Computed values

Formula; Symmetry; Case; Method; Remark; Result
HfSiC₂; P3m1, trigonal; under uniaxial strain of +2% in the [0001] direction, other dimensions fixed; MACE-MPA-0 (machine-learned potential); doubtful: it relaxed to a cell whose proportions differ from the given one's by over 8%; "strain energy per atom 2.471 meV/atom; axial stress under uniaxial loading (tensile positive) 2.837 GPa"
CdHgZnTe3; P3m1; +1.6% uniaxial strain along [11-20]; PET-OMAD-S (machine-learned potential); -; "strain energy per atom 1.046 meV/atom; axial stress under uniaxial loading (tensile positive) 0.653 GPa"
AlBNP; P6̄m2, hexagonal; biaxially strained by -0.8% in the (0001) plane; PBE+D3(BJ); -; "strain energy per atom 3.502 meV/atom; mean in-plane stress (negative in compression) -5.000 GPa"
Ti₄CoAl₇; Imm2, orthorhombic; biaxially strained by -3% in the (001) plane; EAM (force field); -; "strain energy per atom 9.932 meV/atom; mean in-plane stress (negative in compression) -3.347 GPa"
ordered W₀.₅Mo₀.₅; Cmme, orthorhombic; biaxially strained by +1% in the (100) plane; CHGNet 0.3.0 (machine-learned potential); -; "strain energy per atom 2.734 meV/atom; mean in-plane stress (negative in compression) 2.625 GPa"
SiO2; P1; +1% biaxial strain in the (001) plane; Vashishta (force field); -; "strain energy per atom 0.531 meV/atom; mean in-plane stress (negative in compression) 0.498 GPa"
W2MoGeSi5; Cm; +2% biaxial strain in the (001) plane; PET-OMAD-S (machine-learned potential); -; "strain energy per atom 16.54 meV/atom; mean in-plane stress (negative in compression) 9.289 GPa"
Ga4P3Sb; Amm2; +0.5% uniaxial strain along [100]; GFN1-xTB (tight binding); -; "strain energy per atom 0.169 meV/atom; axial stress under uniaxial loading (tensile positive) 0.451 GPa"
PtHgO₂; P2₁/c, monoclinic; +1% [010] uniaxial strain; GGA-PBEsol; -; "strain energy per atom 0.137 meV/atom; axial stress under uniaxial loading (tensile positive) 0.364 GPa"
Ga₃P₂As; P3m1, trigonal; under uniaxial strain of +2.25% in the [0001] direction, other dimensions fixed; LDA; -; "strain energy per atom 5.421 meV/atom; axial stress under uniaxial loading (tensile positive) 3.730 GPa"
Sb₂SeTe₂; R3m, rhombohedral; under uniaxial strain of +2% in the [112̄0] direction, other dimensions fixed; vdW-DF-cx; -; "strain energy per atom 3.218 meV/atom; axial stress under uniaxial loading (tensile positive) 1.598 GPa"
ordered AlAs₀.₅Sb₀.₅; P3m1, trigonal; -1% [11̄00] uniaxial strain; PET-OMAD-S+D3(BJ) (machine-learned potential); -; "strain energy per atom 0.567 meV/atom; axial stress under uniaxial loading (tensile positive) -0.744 GPa"